First-principles data

MgBe$_2$Se$_3$ (No. 36) / HSEsol / calculated VBM–CBM gap: 4.28 eV
(213)-oriented In$_2$PbSe surface (No. 122) / r²SCAN+rVV10 / surface energy γ: 0.47 J m-2
Sc5SbTe4 (I4/m) / isotropic Eliashberg theory in r²SCAN / T$_c$ (iso. Eliashberg, r2SCAN): 1.7 K
CaAg$_2$O$_4$ (No. 88) / r²SCAN / density ρ: 5.99 g/cm³ / E$_{hull}$ (compound itself excluded from the hull): -61 meV/atom / energy of cohesion: 3.85 eV atom⁻¹
BiSc$_3$Te$_2$ (No. 166) / r²SCAN+rVV10 / V/N: 25.9 Å3/atom
Ag$_2$Zn$_2$Mo$_3$O$_{12}$ (No. 1) / HSE / formation energy: -1.59 eV atom⁻¹
La$_2$SiO$_5$ (No. 14) / PBE0 / calculated lowest direct bandgap: 7.01 eV / density ρ: 5.45 g/cm³ / E$_{hull}$ (compound itself excluded from the hull): -36 meV/atom
Sr$_3$PtZn$_3$ (No. 44) / a learned potential, harmonic, on a structure that the potential relaxed and DFT didn't / frequency of the softest zone-centre optic mode with a machine-learning interatomic potential (negative when imaginary): 47 cm-1 / highest zone-centre mode wavenumber from an ML force field neglecting LO/TO splitting: 187 cm-1 / phonon ω$_{min}$ over cell-doubling q (ML potential, < 0 if imaginary): 24 cm-1 / largest imaginary phonon frequency from a machine-learning potential (given as negative, 0 if none): 0 cm-1 / maximum phonon frequency (machine-learning potential): 190 cm-1 / mean phonon frequency ⟨ω⟩ (MLIP): 102 cm-1
Tm4BS3 (Cmmm) / anisotropic Eliashberg theory in r²SCAN / T$_c$ (anisotropic Eliashberg, r2SCAN, any SOC correction included): 0.0 K
(2-1-13)-oriented Ag$_3$SnTe$_3$ surface (No. 148) / r²SCAN+rVV10 / surface energy γ: 0.38 J m-2
Sr3V5O12 (Ia-3d), gap: own, wavelength: 700, thickness: 500 / r²SCAN+U with independent particles and r²SCAN+U's gap, at long wavelengths / long-wavelength refractive index (IPA): 3.10 / zero-frequency birefringence at the independent-particle level: 0.834
NdCoSi$_2$ (No. 63) / r²SCAN / V/N: 17.1 Å3/atom
BaGa$_2$Sb$_2$O$_7$ (No. 5) / r²SCAN+rVV10 / V/N: 17.5 Å3/atom
DyVO$_3$ (No. 62) / r²SCAN+U / V/N: 11.2 Å3/atom
ScTi$_9$N$_{10}$ (No. 2) / r²SCAN+DMFT at 600 K with no U on the anions, paramagnetic, from the conductivity under 0.5 eV / plasma energy from the DMFT conductivity integrated up to 0.5 eV: 6.71 eV
CuPdSbS3 (P212121), temperature: 300 / GGA-PBEsol / κ$_L$ in the highest-conductivity direction (BTE, PBEsol, 300 K): 3.31 W/m-K / average lattice thermal conductivity of the isotopically pure crystal at 300 K (BTE, PBEsol): 2.53 W/m-K / proportion of heat-carrying phonon scattering caused by 4-phonon interactions at 300 K (Peierls-Boltzmann equation, DFT-PBEsol): 12.2 % / thermal-conductivity-weighted median phonon mean free path Λ$_{50}$ at 300 K (Boltzmann transport, PBEsol): 46.7 nm / PBEsol lattice thermal conductivity κ$_a$ at T = 300 K from the Peierls–Boltzmann equation: 1.99 W/m-K / κ$_L$ along b at 300 K (BTE, PBEsol): 3.31 W/m-K
Sr$_3$Mo$_2$O$_7$ (No. 15) / r²SCAN+U / V/N: 13.8 Å3/atom
Sn5SbTe4 (I4/m), wavelength: 633, thickness: 10 / r²SCAN+rVV10, from the optical spectrum / conduction-electron plasma energy: 3.94 eV
Cd$_3$Te$_2$Se (No. 9) / r²SCAN+rVV10 / formation energy: -0.58 eV atom⁻¹
Co2N (Pnnm), (101) surface / r²SCAN / surface energy γ: 1.14 J m-2
TiGeSb (No. 129) / Ziman's formula (on r²SCAN's electron-phonon coupling, with PBEsol's spin-orbit correction) / r2SCAN phonon-limited temperature coefficient of resistivity α at 300 K with any correction for spin-orbit coupling: 0.375 % per K
Sc$_4$CSb$_2$ (No. 139) / GGA-PBEsol / shear modulus of elasticity: 45 GPa / E-modulus: 114 GPa
Zr$_2$NiGe$_2$ (No. 12) / r²SCAN / shear modulus of elasticity: 83 GPa / E-modulus: 210 GPa
NaSbI$_4$ (No. 13) / HSE / calculated lowest direct bandgap: 2.71 eV